[HSE06+D3(BJ)] Zr3Ti2S10 (P-1), Br substituting for S (site 2 of 5), 1 in 20 (remark: doubtful): total spin magnetic moment of the cell = 0.500 Bohr magnetons, maximum local spin moment = 0.218 Bohr magnetons
[rev-vdW-DF2] GeSi4C5 (C2), neutral C vacancy (site 3 of 3), 40-atom cell, from the pure elements (remark: doubtful: it includes the strain energy of another functional's geometry): ΔEf = 2.96 eV
[DFT-PBEsol] Ba1 Fe1 H8 Mg2 (P-3m1, No. 164), neutral V_H (1-fold site), supercell size: 36 atoms, reference: pure elements: ΔEf = 1.54 eV
[DFT-HSE06] BaCaO2 (Pnma): calculated Eg = 4.27 eV
[HSE06+D3(BJ)] Se6 Ta1 Ti1 Zr1 (R3, No. 146): calculated Eg = 0.00 eV
[HSE12] I6 Mg2 V1 (C2/m, No. 12), two-dimensional (2D) nanosheet, 2-layer slab: me* = 0.50 m₀
[DFT-PBEsol] (110)-oriented Co4 Hf5 Zn1 surface (P4/mmm, No. 123), 6.7 Å slab: average DOS within approximately ±0.2 eV of the Fermi level = 0.683 states/eV per atom, maximum local spin moment = 0.000 Bohr magnetons
[DFT-r2SCAN] Hf1 Pt4 Si4 Ta3 (Pm, No. 6): average DOS within approximately ±0.4 eV of the Fermi level = 0.462 states/eV per atom, mixing enthalpy with respect to Pnma HfPtSi and Pnma TaPtSi = 5.247 meV per atom
[DFT-r2SCAN] (001)-oriented C1 Hf2 Ni1 surface (Cmcm, No. 63), 6.7 Å slab: surface energy γ = 2.63 J m⁻²
[mTASK] Bi2S2Te (R3m), sheet, 2 layers (remark: doubtful): electron affinity = 5.45 eV
[DFT-PBEsol] (001)-oriented Au1 Sb1 Sn1 surface (P213, No. 198), 6.6 Å slab (remark: doubtful: the cells may differ in a second way, such as a distortion that only some of them made, so their differences needn't come from the stated change): workfunction = 4.29 eV
[WC] Hg1 Mg2 S4 Zn1 (I-42m, No. 121): calculated Eg = 1.69 eV
[PET-OMAD-S (machine-learned potential)] Sr4Au6AlGa (Fmm2) (remark: doubtful: the cell and its end members may not have kept one structure): mixing enthalpy with respect to Pmm2 Sr2Au3Ga and Pmm2 Sr2Au3Al = -0.147 meV per atom
[DFT-r2SCAN] (11-20)-oriented Mg1 S3 Te2 Zn4 surface (R3m, No. 160), 6.0 Å slab: ionisation energy = 5.94 eV
[DFT-HSE06] C1 K1 N1 O1 (R3m, No. 160): lattice parameter a = 4.206 Å, c lattice constant = 15.98 Å, calculated density = 1.650 g/cm3, average nearest-neighbor distance = 1.598 Å, separation of the closest pair of atoms = 1.181 Å
[r²SCAN+rVV10] (100)-oriented Ca1 Ni2 O5 surface (Pmmn, No. 59), 7.2 Å slab: maximum local spin moment = 0.696 Bohr magnetons
[DFT-HSE06] rhombohedral aluminum carbide (R-3m, No. 166): lattice parameter a = 3.332 Å, c lattice constant = 24.93 Å [lab value: a = 3.325, c = 24.94 Å (rhombohedral)]
[DFT-HSE06] (010)-oriented Cd4 Hg1 S4 Te1 surface (Imm2, No. 44), 8.5 Å slab: surface energy γ = 0.29 J m⁻²
[SevenNet-0 (machine-learned potential)] thortveitite (Sc2Si2O7) (C2/m), Ru substituting for Si, 1 in 8: substitutional energy = 7.13 eV
[MACE-MPA-0 (machine-learned potential)] Nb6MnRh (Pm-3), neutral Rh-on-Nb antisite, 32-atom cell, from the pure elements: ΔEf = -0.18 eV
[BEEF-vdW] (100)-oriented Ba1 Mn1 N3 surface (Cmcm, No. 63), 8.3 Å slab: average DOS within approximately ±0.2 eV of the Fermi level = 0.436 states/eV per atom
[DFT-HSE06] Hg1 S1 Te3 Zn3 (P3m1, No. 156) (remark: doubtful: it includes the strain energy of another functional's geometry): ΔEf = -0.53 eV atom⁻¹
[MS1] Co7 Fe5 Pt2 (C2/m, No. 12), neutral Fe_Co (next to 6 Co, 7 Fe and 1 Pt), 28-atom supercell: average DOS within approximately ±0.4 eV of the Fermi level = 0.572 states/eV per atom, spin polarization around the Fermi energy = -48.34 %, total spin magnetic moment of the cell = 57.17 Bohr magnetons, maximum local spin moment = 2.973 Bohr magnetons
[DFT-r2SCAN] (11-20)-oriented Hg1 S2 Sn1 surface (P-3m1, No. 164), 3.6 Å slab: surface energy γ = 0.18 J m⁻²
[DFT-HSE06] Nb1 Si8 W3 (P4/mmm, No. 123), Sb_Si (site 4 of 4), 1 out of 32: average DOS within approximately ±0.4 eV of the Fermi level = 0.150 states/eV per atom
[SOGGA] Al3 Ru4 W1 (I4/mmm, No. 139), Ga_Al (site 1 of 2), 1 out of 12: average DOS within approximately ±0.4 eV of the Fermi level = 0.385 states/eV per atom
[DFT-PBEsol] NiV2O6 (nickel metavanadate) (Amm2, No. 38) (remark: without LO-TO splitting): highest Γ-point phonon frequency = 1058 cm⁻¹
[PBE0] Ba1 Mo6 Te6 (P-6, No. 174) (remark: doubtful: the k-mesh, or the interpolation on it, may be too coarse): calculated largest energy gap near the Fermi level = 0.457 eV, calculated HOMO-LUMO energy gap ΔEHL = 0.457 eV
[HISS] (110)-oriented Cs1 Sb1 Sn1 surface (C2/m, No. 12), 8.4 Å slab: ionisation energy = 3.88 eV
[DFT-HSE06] (100)-oriented P4 Pd2 Sr1 surface (I4/mmm, No. 139), 13.8 Å slab (remark: doubtful): electron affinity = 4.05 eV
[MS-PBEl] Lu1 O6 Sc1 Y2 (P-6m2, No. 187), neutral Y_i, 30-atom supercell (remark: doubtful: the moment doesn't fit the electron count, so bands are partly filled on this k-mesh): total spin magnetic moment of the cell = 0.748 Bohr magnetons, maximum local spin moment = 0.071 Bohr magnetons
[DFT-r2SCAN] Ta4W2Mo3 (P-3m1), (10-10) surface, 3.9 Å film: workfunction = 4.24 eV